Computed values

[DFT (r2SCAN)] Al2As3In4P3 (#156), Pb incorporated on the Al sublattice (Pb_Al) (site 1 of 2), 1 in 8: substitution energy = 1.9 eV
[SevenNet-0 (machine-learned potential)] AgAuS2 (C2/m): mean atomic volume = 23 Å3/atom
[optB88-vdW] intermetallic VRu2Ga(110) (#225), 4.2 Å film: electronic density of states near the Fermi level (within about 0.2 eV) = 0.905 states/eV per atom
[hybrid DFT (HSE06)] Al2B2GaN5(010) (#44), 7.1 Å film: γ_surf = 3.0 J/m^2
[optB88-vdW] Nb2S9 (P-1) (remark: doubtful: it includes the strain energy of another functional's geometry): formation energy per atom = -0.8 eV/atom
[DFT-PBEsol] Rb3NiF7 (rubidium nickel fluoride) (#127), neutral native Rb interstitial (Rb_i), 44-atom cell: M_tot per cell = 1 Bohr magnetons, largest atomic spin magnetic moment = 0.218 Bohr magnetons
[hybrid DFT (HSE06)] intermetallic Ti6Al7 (#166), neutral Ti vacancy (V_Ti) (16-fold site), 52-atom cell, Ti-rich (remark: doubtful: it includes the strain energy of another functional's geometry): ΔEf = 2.9 eV
[DFT-PBEsol] sodium zinc arsenate(100) (#82), 10.2 Å film: ionisation energy = 6.9 eV
[BEEF-vdW] S4Sn3Te4Ti (#12), Cl incorporated on the S sublattice (Cl_S), 1 in 12 (remark: doubtful: it includes the strain energy of another functional's geometry): substitution energy = -1.0 eV
[DFT-PBEsol] intermetallic BaSrZn2 (#123), neutral O interstitial (O_i), 32-atom cell: electronic density of states near the Fermi level (within about 0.4 eV) = 0.722 states/eV per atom
[DFT-PBEsol] Hf3S5Se3Zr (#156), Lu incorporated on the Hf sublattice (Lu_Hf) (site 2 of 3), 1 in 9: calculated energy of the lowest unoccupied state relative to the highest occupied state = 0.000 eV
[DFT (r2SCAN)] Ca3N2 (P-3m1), (11-20) surface, 7.7 Å film: E_vac − E_CBM = 1.9 eV